DFT results

We ran HISS on one F atom replacing one O atom in amorphous In-Ga-Zn oxide (In:Ga:Zn atomic ratio 1:3:2) (site average) (remark: a learned potential made the glass; not checked against measurements) and found that its Fermi level, counted upwards from the conduction band minimum, at which the ion takes two electrons and parts into a neutral O vacancy and a distant ion (charge +1) is -0.09 eV. We ran HISS on a substitutional fluorine impurity (F_O) in an amorphous oxide of In and Zn in the atomic ratio 2:1 (at an O site with original bond lengths of 2.11, 2.14 and 2.16 Å (In–O) and 2.39 Å (Zn–O)) (remark: a learned potential made the glass; not checked against measurements; one site in one model) and found that its Fermi level, counted upwards from the conduction band minimum, at which the ion takes two electrons and parts into a neutral O vacancy and a distant ion (charge +1) is 1.17 eV. We ran HSE06 (relaxed in HSE06) on substitutional F at the O site in amorphous InGaZnO4 (on a host O site, original nearest neighbours Ga (1.85 Å), Ga (1.86 Å) and Zn (2.11 Å)) (remark: a learned potential made the glass; not checked against measurements; one site in one model) and found that its Fermi level, counted upwards from the conduction band minimum, at which the ion takes two electrons and parts into a neutral O vacancy and a distant ion (charge +1) is 0.46 eV. When a substitutional fluorine impurity (F_O) in an amorphous oxide of In and Ga in the atomic ratio 1:5 (on a host O site, original nearest neighbours Ga (1.85 Å), Ga (1.86 Å) and In (2.18 Å)) is calculated with HISS (remark: a learned potential made the glass; not checked against measurements; one site in one model), the Fermi level, counted upwards from the conduction band minimum, at which the ion takes two electrons and parts into a neutral O vacancy and a distant ion (charge +1) is -0.08 eV. When Cl on O's site in amorphous In-Ga-Zn oxide (In:Ga:Zn = 1:1:2) (at an O site originally bonded to Zn at 1.98 Å, In at 2.11 Å, Zn at 2.13 Å, In at 2.21 Å) is calculated with DFT (r2SCAN) (remark: a learned potential made the glass; not checked against measurements; one site in one model; includes a lasting rearrangement of the glass), the Fermi level, counted upwards from the conduction band minimum, at which the ion takes two electrons and parts into a neutral O vacancy and a distant ion (charge +1) is 0.79 eV. We ran DFT (r2SCAN) on one F atom replacing one O atom in amorphous In-Ga-Zn oxide (In:Ga:Zn atomic ratio 2:1:3) (O site originally coordinated by two Zn at 1.94 and 1.97 Å and two In at 2.12 and 2.27 Å) (remark: a learned potential made the glass; not checked against measurements; one site in one model) and found that its Fermi level, counted upwards from the conduction band minimum, at which the ion takes two electrons and parts into a neutral O vacancy and a distant ion (charge +1) is 0.72 eV. When one F atom replacing one O atom in amorphous In-Ga-Zn oxide (In:Ga:Zn atomic ratio 2:1:2) (O site, original bond lengths 1.82 Å (Ga) and 2.17, 2.27, 2.31 Å (In)) is calculated with DD-PBE0 (remark: a learned potential made the glass; not checked against measurements; one site in one model), the Fermi level, counted upwards from the conduction band minimum, at which the ion takes two electrons and parts into a neutral O vacancy and a distant ion (charge +1) is 0.55 eV. When F on O's site in amorphous Ga-Zn oxide (Ga:Zn = 5:1) (at an O site originally bonded to Ga at 1.84 Å, Ga at 1.86 Å, Zn at 2.03 Å) is calculated with DD-PBE0 (remark: a learned potential made the glass; not checked against measurements; one site in one model; it settled at another place or with other bonds), the Fermi level, counted upwards from the conduction band minimum, at which the ion takes two electrons and parts into a neutral O vacancy and a distant ion (charge +1) is -0.62 eV. When one Cl atom replacing one O atom in amorphous In-Ga-Zn oxide (In:Ga:Zn atomic ratio 10:1:1) (in place of an O atom that was bonded to four In atoms at 2.15, 2.15, 2.21 and 2.21 Å) is calculated with DD-PBE0 (remark: a learned potential made the glass; not checked against measurements; one site in one model), the Fermi level, counted upwards from the conduction band minimum, at which the ion takes two electrons and parts into a neutral O vacancy and a distant ion (charge +1) is -0.37 eV.